Calculated properties

When the reaction GeH4(g) → GeH3* + H* (dissociative adsorption) at the two atoms of one dimer (bare Si and bare Si) on clean Si(001)-(2×1) with a single substitutional P in the top layer, at the nearest equivalent site not directly bonded to the reaction site (surface supercell of 2.36 nm²) is calculated with r2SCAN+rVV10, the ZPE contribution to the surface reaction barrier E_a, referenced to the adsorbed reactant is -0.02 eV, the zero-point energy correction to the transition-state energy relative to the separated reactants is 0.00 eV, the ZPE correction to the adsorption energy of the unreacted adsorbed state is 0.03 eV and the ΔE_ZPE of the product state, referenced to the separated reactants is 0.06 eV.
We ran r2SCAN+rVV10 on the reaction Hf-N-H* + AlMe3 → Hf-N-AlMe2* + CH4 (next cycle's ligand exchange; following N-H* + HfCl4 → N-HfCl3* + HCl and then N-HfCl3* + NH3 → N-HfCl2(NH2)* + HCl and then N-HfCl2(NH2)* + NH3 → N-HfCl(NH2)2* + HCl and then N-HfCl(NH2)2* + NH3 → N-Hf(NH2)3* + HCl; the grafted Hf is bonded to one N and two NH2 of the surface) on β-Si3N4(0001) bearing 6.0 NH2 groups and 6.0 NH groups per nm² (surface supercell of 1.50 nm²) and found that its ZPE contribution to the surface reaction barrier E_a, referenced to the adsorbed reactant is -0.12 eV, its zero-point energy correction to the transition-state energy relative to the separated reactants is -0.05 eV, its ZPE correction to the adsorption energy of the unreacted adsorbed state is 0.07 eV and its ΔZPE of reaction (separated reactants → separated products) is 0.02 eV.